First-principles data

Formula  Case  Theory  Height of P relative to the top atomic plane of the clean surface [Å]  Nearest-neighbor P–Si distance [Å]  net Bader charge of P [e]
atomic P on the Mo/Si-terminated tetragonal MoSi2(110) surface  P at 1.9 at./nm², strongest binding site  rev-vdW-DF2  1.71  2.24  -1.05